Within r²SCAN, ZrCu2Zn [Fm-3m, no. 225] is found to have a bulk modulus of 137 GPa.

Within r²SCAN, a (1 1 -1)-oriented Ca7Mg16GeF48 surface [C2, no. 5] is found to have a surface energy of 0.70 J/m2.

LaCd7Zn24NTe31 [R3m, no. 160] was studied in a learned potential, on a structure that the potential relaxed and DFT didn't, where its volume by a learned potential, on a structure that it relaxed and DFT didn't equals 29.10 Å³ per atom, its formation energy by a learned potential, on a structure that it relaxed and DFT didn't equals -0.573 eV per atom and its energy above rivals by a learned potential, on a structure that it relaxed and DFT didn't equals 37 meV per atom.

WMnIr2 [Pmma] was studied in r²SCAN, where its mean energy of a set of vacancies equals 2.27 eV.

Within r²SCAN, the (211) surface of Nd2Hf2O7 [Fd-3m] is found to have a surface energy of 1.98 J/m2.

The (11-21) surface of CoRuAs [P-62m] was studied in r²SCAN, where its adsorption energy of whole H2O in r2SCAN equals -0.49 eV.

Within r²SCAN, a (10-10)-oriented Zr2InN MAX phase surface is found to have a work function of 3.68 eV.

Within r²SCAN, Na3Ga(PO4)2 [P-1, no. 2] is found to have a density of 3.22 g/cm³, an energy above competing phases of -8 meV/atom and a cohesive energy of 4.93 eV/atom.

Ba3NdInO6 [R-3c, no. 167] was studied in HSE06, where its volume equals 17.5 Å³/atom.

Within r²SCAN, Zn4Be3Si3O12S [P-43n] is found to have a calculated least direct gap of 4.71 eV.

Within HSE06, ordered CuAlTe1.5Se0.5 [P2221, no. 17] is found to have a calculated band gap of 2.08 eV.

Within r²SCAN+rVV10, Sr2FeHfO6 [C2/m, no. 12] is found to have a formation energy of -2.98 eV/atom.